{"formula": "alpha-aluminum oxide", "case": "Fe_Al, 0 charge state, S = 5/2, symmetry close to C3", "xc": "PBEsol on HSE06 geometries", "net spin on all the Al atoms [electrons]": 0.05, "net spin on all the Fe atoms [electrons]": 4.04, "net spin on all the O atoms [electrons]": 0.91}
{"formula": "wurtzite aluminum nitride", "case": "Al_i, net charge 0, electron spin 1/2, roughly Cs local symmetry", "xc": "r²SCAN on HSE06 geometries", "net spin on all the Al atoms [electrons]": 0.64, "net spin on all the N atoms [electrons]": 0.36}